Simulation summary

bare amorphous InGaZnO₄ substrate, surface Ga atom (bonded to 3 O, and to C of the adsorbate; 1.5 Å below the adsorbate-free surface's top heavy atom) beside reacted GaMe3 (split into C2H6Ga (on O) and CH3 (on Ga)), θ = 0.86 nm⁻²; r2SCAN ΔSCF on r2SCAN+rVV10 geometries (remark: its lab check passed, but had no case like this; one small patch, and a learned potential made the glass; its calibration, in a metal, may not carry over; other products may be lower); binding energy E_b of the gallium 2p3/2 level with respect to the vacuum level of the surface without adsorbates (calibrated to one measured line): 1122.34 eV
clean (010) surface of β-Ga₂O₃, surface Ga atom (bonded to 3 O, and to S of the adsorbate; level with the adsorbate-free surface's top heavy atom; one of 2 alike) beside reacted EtSH (split into C2H5S (on Ga) and H (on O)), θ = 0.73 nm⁻²; r2SCAN ΔSCF on r2SCAN+rVV10 geometries (remark: its lab check passed, but had no case like this; the surface is metastable, as it has a lower form; its calibration, in a metal, may not carry over; other products may be lower); binding energy E_b of the gallium 2p3/2 level with respect to the vacuum level of the surface without adsorbates (calibrated to one measured line): 1122.94 eV